Q: What does DFT-r2SCAN give for the (010) surface plane of BaSc₂Te₄ (barium scandium telluride) [P2/m, #10]?
A: The surface energy is 0.41 J/m².

Q: What does DFT-r2SCAN give for the intermetallic Y₂MgCu₂ (221) surface [P4/mbm, #127]?
A: The surface energy is 1.23 J/m².

Task: estimate the DFT-r2SCAN result for the (112) surface of CoRhGeO5 [P21/c] (no spin).
Answer: surface energy 1.60 J/m²

Q: What does DFT-r2SCAN give for the (112) surface plane of ThCoSi₃ (thorium cobalt silicide) [I4mm, #107] (nonmagnetic calculation)?
A: The surface energy is 1.43 J/m².

Task: estimate the DFT-r2SCAN result for the (510) surface plane of Hf₁₁N₁₅ (hafnium nitride) [C2/m, #12].
Answer: surface energy 1.11 J/m²

Q: What does DFT-r2SCAN give for the ThNi₂Si₂C (001) surface [I4/mmm, #139] (nonmagnetic calculation)?
A: The surface energy is 1.82 J/m².

Task: estimate the r²SCAN+rVV10 result for the (321) surface of CsRb3Cd4Cl12 [Im-3] (remark: perhaps lowered by a distortion).
Answer: surface energy 0.40 J/m²

Task: estimate the r²SCAN+rVV10 result for the (20-21) surface plane of CaAl₂As₂ (calcium aluminum arsenide) [P6₃/mmc, #194] (remark: may be polar).
Answer: surface energy 1.00 J/m²

Q: What does DFT-r2SCAN give for the (100) surface of Rb4Ta5W10N20 [Amm2]?
A: The surface energy is 0.30 J/m².

Task: estimate the r²SCAN+rVV10 result for the (31-1) surface plane of LiBi₄S₇ (lithium bismuth sulfide) [Cm, #8].
Answer: surface energy 0.32 J/m²

Task: estimate the DFT-r2SCAN result for the intermetallic Ti₂Pd₅ (101) surface [C2/c, #15].
Answer: surface energy 1.87 J/m²

Task: estimate the r²SCAN+rVV10 result for the (114) surface plane of Ba₂CaMoO₆ (barium calcium molybdenum oxide) [I4/m, #87].
Answer: surface energy 1.23 J/m²